Computed values

transition-state theory with Eckart tunneling on ωB97M-V//ωB97X-D3(BJ) run on the gas-phase ligand exchange Ta((CH3)3CN)(N(CH3)2)3 + SiH2Cl2 → Ta((CH3)3CN)(N(CH3)2)2Cl + SiH2ClN(CH3)2 (remark: not checked against measurements; overstated, as the saddle lies below the reactants) finished: log10 per-collision reaction probability (HPL, 100 °C) = -6.7, log10 per-collision reaction probability (HPL, 200 °C) = -6.8, log10 per-collision reaction probability (HPL, 300 °C) = -6.9, log10 per-collision reaction probability (HPL, 400 °C) = -6.9
DFT (r2SCAN) run on diamond (carbon), Ti_C center, net magnetization 0 μB (q = 0), 1 μB (q = -1) (remark: such energies were too low in their lab check) finished: E_opt (vertical), electron photoionization to the conduction band from charge -1 = 0.77 eV, vertical emission energy for radiative hole capture at charge state -1 = 3.59 eV
hybrid DFT (HSE06) run on alpha-aluminum oxide, nearest-neighbor N_O–Ga_Al pair, ground-state configuration in each charge state (remark: the spin is unsure; not checked against measurements) finished: ΔE^f (q = +1, EF = Ev, hydrostatic, ΔV/V0 = -1.5%) = 155 meV, ΔE^f (q = +1, EF = Ev, hydrostatic, ΔV/V0 = +1.5%) = -154 meV, ΔE_form (-2% biaxial strain, (001) plane, q = +1, EF at VBM) = 524 meV, ΔE_form (+2% biaxial strain, (001) plane, q = +1, EF at VBM) = -316 meV, formation energy at -1% strain under [100] uniaxial stress relative to the unstrained crystal, charge state +1, energetically most favourable orientation, Fermi level at the valence band maximum = 63 meV, formation energy at +1% strain under [100] uniaxial stress relative to the unstrained crystal, charge state +1, energetically most favourable orientation, Fermi level at the valence band maximum = -81 meV
r2SCAN with a full core hole run on amorphous In-Zn-O with In:Zn = 1:5, O atom (of a hydroxyl; neighbours Zn at 2.01 Å (which has 4 O), Zn at 2.14 Å (4 O), In at 2.49 Å (6 O); H at 0.976 Å; 0.98 Å from the defect) at interstitial H (charge +1; as a hydroxyl; nearest metals Zn at 2.4 Å, Zn at 2.4 Å, Zn at 2.6 Å, Zn at 2.6 Å and In at 2.7 Å), 1 eV broadening, energies calibrated against the measured ZnO peak (remark: such values missed their lab check; a learned potential made the glass) finished: O K-edge onset energy (σ = 0.25 Mb) = 533.53 eV, O K-edge XAS centroid (528–548 eV) = 538.80 eV, location of the 1st of 2 maxima in the O K-edge absorption cross-section = 535.5 eV, energy of the 2nd of 2 maxima in the oxygen K-edge X-ray absorption spectrum = 544.8 eV
DFT (r2SCAN) run on amorphous In-Zn-O with In:Zn = 1:1, O atom (bonded to 2 In and 2 Zn; 2.71 Å from the defect) at interstitial H (charge -1; as H on metal; nearest metals Zn at 1.6 Å, Zn at 1.6 Å, In at 2.9 Å, In at 2.9 Å and In at 3.2 Å) (remark: not checked against measurements; a learned potential made the glass; usually not the lowest form at this charge; includes a lasting rearrangement of the glass; without the cell's charged background, about 0.2 eV higher per unit of positive charge; with the core hole its sign may differ) finished: initial-state O 1s core-level binding energy shift relative to the O average in the defect-free film = -0.41 eV, initial-state oxygen 1s core-electron binding energy minus that of the same atom without the defect = -0.29 eV
hybrid DFT (HSE06) run on O vacancy close to the In₀.₅Ga₀.₅As(110)/Al₂O₃ interface, 2.5 Å into the amorphous Al2O3 from interface 2, the lower (110) face of In0.5Ga0.5As against Al2O3, at a site bonded to 3 Al (remark: one site in one model; one charge is only metastable; includes a wider rearrangement of the stack; not converged with the cell's size; a lower structure may be missing; this method missed its lab check; includes rebonding) finished: mass-weighted structural difference between the equilibrium geometries in charge states +2 and +1 = 16.4 amu^½ Å
TASK on r2SCAN+rVV10 geometries run on HfS2 (P-3m1) with Br on 5.56% of the S sites (1.7×10²¹ cm⁻³), bulk layered crystal, periodic array of neutral dopants, at the undoped r2SCAN+rVV10 lattice, no spin-orbit coupling (remark: not checked against measurements) finished: spin magnetic moment per dopant atom = 0.11 Bohr magnetons, local spin moment m_Br = 0.00 Bohr magnetons, contribution of Br's neighbours to the magnetic moment = 0.03 Bohr magnetons
DFT (r2SCAN) run on an extra Au atom in amorphous HfO2, charge +1, mean over cells (remark: a learned potential made the glass) finished: Bader net charge qB of Au at the top of the migration barrier = 0.35 e, N↑ − N↓ at the saddle point of migration = 0.0 Bohr magnetons, d_min(Au–X), X = any atom, migration saddle point = 2.07 Å, deformation energy of the glass at the diffusion transition state = 2.65 eV
RPBE on rescaled r2SCAN geometries run on cubic hafnium mononitride [Fm3̄m], freestanding (110) thin film (t = 1.12 nm), 7-layer slab (remark: this method missed its lab check on elements' work functions) finished: work function = 3.68 eV
LAK ΔSCF on r2SCAN geometries run on amorphous In-Zn oxide (In:Zn = 5:1), In atom (neighbours O at 2.07, 2.13, 2.18 and 2.19 Å; H at 1.85 Å; nearest metal In at 3.15 Å; 1.85 Å from the defect) at an O vacancy holding two H (charge 0; as two H on metals; the missing O was bonded to 3 In; nearest metals In at 2.0 Å, In at 2.1 Å, In at 2.2 Å, In at 3.3 Å and Zn at 3.3 Å) (remark: not checked against measurements; a learned potential made the glass) finished: In 3d core-level binding energy shift relative to the In average in the defect-free film = 0.42 eV
rev-vdW-DF2 run on surface reaction SiHCl₃* → SiHCl₂* + Cl* on silicon-terminated CoSi₂(111) precovered with 3.4 acac/nm², 1.49 nm² cell, acac: acetylacetonate (remark: the layer has a lower arrangement that the search missed; the barrier may be too high, as the path starts above the reactants' lowest state; counts from the reactant's rearranged layer; the top may be too high, as its layer is in a higher form than the reactant's; the barrier may be too low, as DFT didn't follow the whole path) finished: transition-state Cl–Si bond length for the bond being broken = 2.65 Å, absolute value of the transition-state imaginary frequency, frozen slab = 152 cm^-1, net Bader charge of the adsorbate at the transition state = -0.73 e, zero-point vibrational energy correction to the forward reaction barrier = -0.07 eV
r2SCAN+rVV10//rev-vdW-DF2 run on Al(CH3CH(CH2)CH3)3 adsorbed on Al/Sc-terminated Al3Sc(111) precovered with 6.9 Br per nm², surface cell area 2.03 nm² (remark: the same calculation in rev-vdW-DF2 missed its lab check on clean surfaces; it binds differently on the clean surface) finished: change in adsorption energy relative to the clean surface (positive = weaker binding) = 0.77 eV
r2SCAN+rVV10 run on chlorinated m-HfO₂(1̄11) with 9.2 Cl/nm², ligand transfer Cl* + Al(CH3)3 → CH3* + AlCl(CH3)2, which hands CH3 to a top Hf atom (originally bonded to 4 O and 3 Cl), 1.31 nm² surface cell (remark: this method missed its lab check on barriers; a far lower form of the product probably exists; a lower path may exist; includes the strain of a crowded layer) finished: reverse barrier from the adsorbed products = 0.85 eV
RPBE//r2SCAN+rVV10 run on fluorinated (1̄11) surface of monoclinic HfO₂ with 18.3 F atoms per nm², reaction Hf* + 4 F* + 3 HCl(g) → Hf vacancy + HfFCl3(g) + 3 HF(g) at a top Hf atom (originally bonded to 6 F; already out on the surface, 6.3 Å from its lattice site), rebuilt surface, 1.31 nm² simulation cell (remark: r2SCAN+rVV10 missed its lab check on which materials etch; the surface has many rebuilt forms, and lower ones may exist; the surface is metastable, as it has a lower form) finished: overall reaction energy per removed atom = 1.56 eV
HISS run on an O vacancy near the interface of orthorhombic HfO2(100) on amorphous SiO2, 3.0 Å into the orthorhombic HfO2 from interface 1, total charge 0, reaction: among the atoms of the O vacancy + H2, a step that breaks Hf-H and forms Hf-H and Hf-H (remark: one path at one site in one model; the start was held apart, and is no minimum; not checked against measurements) finished: energy change of the reaction (products minus reactants) = -0.67 eV
DFT (r2SCAN) run on S diffusion in bulk Ir (remark: this method missed its lab check) finished: Em(S_Ir–V_Ir) = 1.97 eV
PBEsol on HSE06 geometries run on gallium(III) phosphide, nearest-neighbor V_Ga–O_P pair, q = 0, S = 1, approx. C3v (remark: such values missed their lab check; not corrected for spin contamination) finished: spin-spin contribution to the zero-field splitting D = 715 MHz, magnitude of the spin-spin contribution to the fine-structure parameter E = 0.00 MHz
r2SCAN+rVV10 run on clean p(2×2)-reconstructed Ge(100) surface with asymmetric (buckled) dimers after uptake of 4.7 I atoms/nm², 1.28 nm² surface cell (remark: this method missed its lab check on level shifts) finished: vacuum-referenced VBM of the slab's upper half = -5.61 eV, conduction band minimum of the slab's upper half relative to vacuum = -4.81 eV
HSE06 on r2SCAN geometries run on amorphous InGaZnO_x (In/Ga/Zn molar ratio 1/4/1), Zn atom (bonded to 4 O; 3.53 Å from the defect) at interstitial H (charge -1; as H on metal; nearest metals Ga at 1.7 Å, Zn at 1.8 Å, Ga at 2.8 Å, Ga at 3.0 Å and Ga at 3.1 Å) (remark: such values missed their lab check; a learned potential made the glass; usually not the lowest form at this charge) finished: ⁶⁷Zn quadrupole coupling C_Q (eQV_zz/h) = -26.0 MHz
B3LYP-D4/C-PCM run on intermediate in the aqueous cleavage of the Si-O bond of Si(CH3)2-O in the ring Si(CH3)2O(SiH2O)3 (a cluster model of a low-k organosilicate) by F⁻, 3 further explicit waters, etchant at 1 mol/L, associative path; at this point: adduct finished: d(Si–O) for the bond to the leaving group = 1.853 Å, Si–F distance to the incoming group = 1.833 Å, angle subtended at the central atom by the added group and the leaving group = 173 deg
DFT (r2SCAN) run on orthorhombic Cu₃Al intermetallic [Pmmn], isolated [001] wire in vacuum, 0.98 nm in diameter,, a shorter than b, 28 atoms per repeat, as Al₇Cu₂₁ finished: fraction of bulk bonds broken in the ideal cut (bond cutoff 3.08 Å) = 25 %, share of atoms with fewer nearest neighbours than in the bulk (ideal cut) = 71 %
hybrid DFT (HSE06) run on wurtzite ZnS with Cd on 4.17% of the cation sites, stress-free, one quasi-random Zn46Cd2S48 cell, single domain (remark: not checked against measurements) finished: stiffness coefficient C11 = 120 GPa, stiffness coefficient C12 = 56 GPa, stiffness coefficient C13 = 43 GPa, stiffness coefficient C33 = 140 GPa, stiffness coefficient C44 = 28 GPa
ωB97M-V/SMD//B3LYP-D4 run on first transition state of H₂PO₄⁻-driven Si-O bond cleavage in water for Si(CH₃)(OH)₂-OSi(OH)₃, a cluster representing low-k organosilicate glass (OSG), 3 further explicit waters, etchant at 1 mol/L, associative path; at this point: Si-O forms finished: Wiberg bond index (WBI) for the Si-O bond to the departing group = 0.69, IAO-derived charge of the silicon center = 1.80 e, partial charge on the leaving oxygen from intrinsic atomic orbital analysis = -1.02 e, Wiberg bond order of the Si–O bond being formed = 0.25
r2SCAN on HSE06 geometries run on anatase titania, Bi_Ti center, charge 0, spin 1/2, about D2d symmetry, nucleus: O with 2 Ti at 1.89 to 1.96 Å and 1 Bi at 2.11 Å, 2.11 Å from the atom with the most spin, mean of 4 alike (remark: this charge is never the stable one) finished: ¹⁷O quadrupole coupling constant = -3.40 MHz, integrated spin magnetization in the atom's Voronoi volume = 0.077 electrons
HSE06 on r2SCAN geometries run on amorphous In-Ga-O with In:Ga = 1:1, O atom (bonded to 1 In and 3 Ga; 2.39 Å from the defect) at an O vacancy with one H 3.0 Å away (charge +1; as H on metal; the missing O was bonded to 2 In and 2 Ga; the metals nearest to the vacant site are In at 2.2 Å, Ga at 2.4 Å, Ga at 2.4 Å, In at 2.8 Å and Ga at 3.4 Å) (remark: such values missed their lab check; a learned potential made the glass; the sign means little, as η is near 1) finished: oxygen-17 quadrupolar coupling C_Q = 4.69 MHz
rev-vdW-DF2//r2SCAN+rVV10 run on initially bare NiSi(010), in the setting Pnma, whose b is the shortest axis, after adsorbing 14.2 S per nm², reaction H2S(g) → S(surface) + H2(g), 1.13 nm² cell (remark: not checked against measurements; a rebuilt layer, which a real surface needn't reach; the starting surface has a lower form) finished: integral reaction energy at this coverage, averaged from zero coverage = -1.07 eV
r2SCAN+rVV10 run on shorted capacitor of wurtzite Al0.67Sc0.33N (0001) on Al(111) and under Ru(0001), 8 cation planes thick, ordered alloy with zigzag chains of the rarer cation, fcc Al and hcp Ru strained to fit the film, abrupt single-domain model, polarized toward the top interface, planes counted from the interface that the polarization points away from (remark: not checked against measurements; an electrode reconstructed) finished: out-of-plane polar cation–anion displacement δz in cation plane 1 = 0.51 Å, out-of-plane polar cation–anion displacement δz in cation plane 2 = 0.53 Å, out-of-plane polar cation–anion displacement δz in cation plane 3 = 0.53 Å, out-of-plane polar cation–anion displacement δz in cation plane 4 = 0.53 Å, out-of-plane polar cation–anion displacement δz in cation plane 5 = 0.53 Å, out-of-plane polar cation–anion displacement δz in cation plane 6 = 0.53 Å
one-shot HSE06 on r2SCAN+rVV10 orbitals and geometries run on a free-standing (110) film of 4 cation layers cut from rutile (P42/mnm) GeO2, 2×1 cell, with 2 HCl taken up on each face per 36 Å² cell (remark: not checked against measurements; sensitive to the arrangement of H; the k-mesh can miss a band edge) finished: ionization energy averaged over both surfaces = 6.96 eV, mean electron affinity of the two faces = 4.83 eV, calculated bandgap energy (counting any surface states) = 2.1 eV
PBEsol on rescaled RPBE geometries run on cubic cobalt [Fm3̄m], Pᵢ center, ferromagnetic, other low-energy site, P coordinated by 6 Co, host Co relaxed off lattice sites, 1.32 Å from the nearest ideal Co site (remark: not checked against measurements) finished: E − E_min(RPBE), E_min at the site with P next to 6 Co, without ZPE = -0.03 eV
r2SCAN+rVV10 run on polar orthorhombic (Pca21) HfO2 with La on 3.12% of the cation sites, Y on 3.12% of the cation sites and compensating vacancies on 1.56% of the O sites, stress-free, one quasi-random Hf30LaYO63 cell finished: effective coordination number around O = 3.4, mean O bond length = 2.134 Å
binary-encounter-Bethe (BEB) theory on Hartree-Fock orbitals with an ωB97M-V threshold run on gaseous [InF3]2, name: indium trifluoride dimer (remark: this method missed its lab check; its ionization threshold is unsure) finished: total electron ionization (EI) cross-section maximum = 12.1 Å²
DFT (r2SCAN) run on Si diffusion along the coincidence interface of Rh(111) with Ta-terminated WC-type TaN(0001), matched at 16:13 surface cells, rotated by 13.9°, TaN strained by 1.5% and 1.5% (remark: this method missed its lab check; an idealized interface; may depend on the cell's width; metastable, as the host can rebuild around the defect) finished: E_segr vs the solute in its ground-state site in bulk Rh (<0 = bound) = 0.00 eV